Sr2Pt4SnGeSi2 (No. 115)
functional: TASK
density of states within about 0.2 eV of the Fermi level: 0.361 states/eV per atom

fluorite-type AuIn2, +5.4% shear strain between [001] and [110]
functional: rev-vdW-DF2
remark: doubtful: the k-mesh, or the interpolation on it, may be too coarse
density of states within about 0.2 eV of the Fermi level: 0.350 states/eV per atom
mean Fermi velocity: 11.08 10⁵ m/s

D03 Ni3Sn
functional: LDA
density of states within about 0.2 eV of the Fermi level: 0.703 states/eV per atom
mean Fermi velocity: 4.635 10⁵ m/s

Rh-Ag-Cu-Al compound Rh3AgCu2Al2 (No. 47), +0.8% uniaxial strain along [010]
functional: r2SCAN
density of states within about 0.2 eV of the Fermi level: 0.353 states/eV per atom
energy relative to the unstrained cell: 0.623 meV/atom
uniaxial stress, positive in tension: 1.831 GPa

Hf-Cr-Al compound HfCr4Al3 (No. 123)
functional: HSE06
remark: doubtful: it relaxed to a cell whose proportions differ from the given one's by over 8%
density of states within about 0.2 eV of the Fermi level: 0.281 states/eV per atom
spin polarisation near the Fermi level: -50.64 %
shear modulus (Hill average): 76.88 GPa
Young's modulus (Hill average): 177.0 GPa
elastic constant C11: 144.3 GPa
elastic constant C12: 35.40 GPa

Sc4TiCd5 (P4/mmm)
functional: r2SCAN
density of states within about 0.2 eV of the Fermi level: 0.779 states/eV per atom
spin polarisation near the Fermi level: 3.24 %
largest spin moment on one atom: 1.145 μB

TaTi2Se4Te2 (No. 156), +1% biaxial strain in the (0001) plane
functional: LDA
remark: doubtful: the average over energy may be far from the value at the Fermi level itself, and can even change the other way
density of states within about 0.2 eV of the Fermi level: 0.887 states/eV per atom

ZrB (Pnma)
functional: PBEsol
density of states within about 0.2 eV of the Fermi level: 0.653 states/eV per atom
shear modulus (Hill average): 140.1 GPa
Young's modulus (Hill average): 333.3 GPa
Poisson's ratio (Hill average): 0.189
longitudinal speed of sound in a polycrystal: 7.551 km/s
transverse speed of sound in a polycrystal: 4.675 km/s

TiIrCuIn (F-43m)
functional: SCAN
density of states within about 0.2 eV of the Fermi level: 0.785 states/eV per atom
mean Fermi velocity: 3.150 10⁵ m/s

Cd3S2Te (No. 71)
functional: PBEsol
density of states within about 0.2 eV of the Fermi level: 0.135 states/eV per atom
shear modulus (Hill average): 31.30 GPa
Young's modulus (Hill average): 81.90 GPa
Poisson's ratio (Hill average): 0.308
longitudinal speed of sound in a polycrystal: 4.138 km/s
transverse speed of sound in a polycrystal: 2.179 km/s

Sn-Pb compound Sn3Pb (No. 122)
functional: HSE06
remark: doubtful: the k-mesh, or the interpolation on it, may be too coarse
density of states within about 0.2 eV of the Fermi level: 0.425 states/eV per atom

strontium copper gallium germanide (Sr2Cu2GaGe3) (No. 38)
functional: LDA+SOC
density of states within about 0.2 eV of the Fermi level: 0.425 states/eV per atom

Sc3Se2S (No. 71)
functional: PBEsol
density of states within about 0.2 eV of the Fermi level: 0.523 states/eV per atom

Hf3CrN4 (R-3m)
functional: PBEsol
density of states within about 0.2 eV of the Fermi level: 0.264 states/eV per atom
spin polarisation near the Fermi level: -25.98 %
largest spin moment on one atom: 1.915 μB

Co-Pt-Ni compound Co3PtNi2 (No. 156)
functional: HSE06
density of states within about 0.2 eV of the Fermi level: 0.294 states/eV per atom
spin polarisation near the Fermi level: -21.42 %
largest spin moment on one atom: 2.129 μB

Sc3Sn3Si2 (P-62m)
functional: r2SCAN
density of states within about 0.2 eV of the Fermi level: 0.532 states/eV per atom

Au-Zn-Al compound Au4Zn2Al (No. 139)
functional: AM05
remark: doubtful: it relaxed to a cell whose proportions differ from the given one's by over 8%
density of states within about 0.2 eV of the Fermi level: 0.289 states/eV per atom

tantalum iron silver oxide (TaFeAgO6) (No. 149), on the lattice of TaRuAgO6
functional: PBEsol
density of states within about 0.2 eV of the Fermi level: 0.426 states/eV per atom
spin polarisation near the Fermi level: 22.77 %
largest spin moment on one atom: 2.179 μB

Lu-Ag compound LuAg2 (No. 191)
functional: r2SCAN
density of states within about 0.2 eV of the Fermi level: 0.593 states/eV per atom
mean Fermi velocity: 6.124 10⁵ m/s

zirconium oxide (Zr3O) (No. 182)
functional: HSE06
density of states within about 0.2 eV of the Fermi level: 0.432 states/eV per atom

Sr-Au-Ga compound Sr2AuGa (No. 38)
functional: HSE06
density of states within about 0.2 eV of the Fermi level: 0.673 states/eV per atom
mean Fermi velocity: 4.812 10⁵ m/s
shear modulus (Hill average): 10.93 GPa
Young's modulus (Hill average): 29.39 GPa
Poisson's ratio (Hill average): 0.344
longitudinal speed of sound in a polycrystal: 2.803 km/s

tungsten niobium aluminum nitride (W3NbAl2N2) (No. 156), on the lattice of Ti3NbAl2N2
functional: r2SCAN
density of states within about 0.2 eV of the Fermi level: 0.788 states/eV per atom

Ga4NAs2P (No. 160), at 7.5 GPa
functional: LDA
density of states within about 0.2 eV of the Fermi level: 0.061 states/eV per atom

Fe-Mo compound Fe3Mo (No. 223)
functional: LAK
remark: doubtful
density of states within about 0.2 eV of the Fermi level: 0.239 states/eV per atom
spin polarisation near the Fermi level: -68.62 %
largest spin moment on one atom: 2.729 μB

strontium aluminum indium oxide (Sr6AlInO2) (No. 225), +1.5% biaxial strain in the (001) plane, other dimensions held
functional: PBEsol
density of states within about 0.2 eV of the Fermi level: 0.962 states/eV per atom
energy relative to the unstrained cell: 2.957 meV/atom
mean in-plane stress, positive in tension: 1.252 GPa

Ir-Au-Ni compound Ir4Au5Ni (No. 123), on the lattice of Ir4Rh5Ni
functional: BEEF-vdW
density of states within about 0.2 eV of the Fermi level: 1.275 states/eV per atom

Ta-Cu-Al compound Ta3Cu2Al4 (No. 12)
functional: r2SCAN
density of states within about 0.2 eV of the Fermi level: 0.528 states/eV per atom

Mn2Mo3Pt2Ni3 (P4/mmm)
functional: PBEsol
density of states within about 0.2 eV of the Fermi level: 0.877 states/eV per atom
spin polarisation near the Fermi level: -5.82 %

Y2AsSb (P3m1)
functional: r2SCAN
density of states within about 0.2 eV of the Fermi level: 0.136 states/eV per atom

Zr-Pd-Ga compound ZrPd5Ga (No. 123), +2% uniaxial strain along [001], other dimensions held
functional: HISS
density of states within about 0.2 eV of the Fermi level: 0.142 states/eV per atom
energy relative to the unstrained cell: 4.795 meV/atom
uniaxial stress, positive in tension: 4.545 GPa

Cu2HgSnSTe3 (No. 8), +3% uniaxial strain along [010]
functional: PBEsol
density of states within about 0.2 eV of the Fermi level: 0.074 states/eV per atom
energy relative to the unstrained cell: 4.148 meV/atom
uniaxial stress, positive in tension: 1.671 GPa

Pd-Au-Sn compound Pd2Au2Sn (No. 156)
functional: LAK
density of states within about 0.2 eV of the Fermi level: 0.359 states/eV per atom